Simulation summary

crystal, symmetry, case, theory, remark, result
trigonal ordered Cd0.5Zn0.5Te, "P3m1, #156", -, r2SCAN, doubtful: it includes the strain energy of another functional's geometry, formation energy -0.3 eV atom⁻¹
L12 PtNi3, "Pm-3m, #221", "biaxial ε∥ = +1%, (001) plane", PET-OMat-S (machine-learned potential), -, E_strained − E_unstrained 1.857 meV atom⁻¹; average in-plane stress (tensile positive) 2.403 GPa
rhombohedral SrAg2PbCl6, "R-3, #148", external pressure of 1.5 GPa, evGW0@r²SCAN, -, theoretical energy band gap 5.3 eV
orthorhombic NbWTi2Si4, "Pmm2, #25", -, PET-MAD-S 1.6 (machine-learned potential), without LO-TO splitting, maximum zone-center phonon frequency (no LO-TO splitting) 415 cm⁻¹